When H in place of one Rh atom in the top plane of the Rh(100) surface (H sits at the side of the vacancy, whose formation is included) is calculated with RPBE on rescaled rev-vdW-DF2 geometries (remark: the same calculation in rev-vdW-DF2 missed its lab check on pure metals; metastable, as the impurity lies lower away from the site), the substitution energy (H taken from gaseous ½ H2, Rh returned to solid Rh) is 0.56 eV and the segregation energy (from the like site 3.7 Å deep, negative if this site is favored) is -1.20 eV.
When N on P's site next to interstitial H in zinc-blende GaP (space group F-43m) (charge -1, C2v symmetry, atom: the defect's H, with 2 Ga as neighbours) is calculated with DFT-r2SCAN (remark: the cell may be too small), the bond angle Ga-H-Ga is 115 degrees.